We ran r2SCAN+rVV10 on the reaction O-VO(OiPr)2* + H2O → O-VO(OH)(OiPr)* + iPrOH (co-reactant's ligand exchange; following O-H* + VO(OiPr)3 → O-VO(OiPr)2* + iPrOH; the grafted V is bonded to one O of the surface) on α-cristobalite SiO2(101) with 4.9 single silanols per nm² (1.63 nm² cell) (remark: the reference surface relaxed to a lower form) and found that its length of the newly formed V-O bond in the product is 1.79 angstrom and its length of the newly formed H-O bond in the product is 0.98 angstrom.